Simulation summary

Formula, System, Method, Remark, ¹⁷O quadrupole coupling C_Q (eQV_zz/h) [MHz]
low-density amorphous InGaZnO4 (4.75 g/cm³), "O atom (bonded to 1 In and 2 Zn; 3.51 Å from the defect) at an O vacancy (charge +2; the missing O was bonded to 2 In and 1 Zn; nearest metals Zn at 2.4 Å, Zn at 2.8 Å, In at 2.9 Å, Ga at 3.9 Å and Zn at 4.0 Å)", LAK on r2SCAN geometries, such values missed their lab check; a learned potential made the glass; includes a lasting rearrangement of the glass, 4.31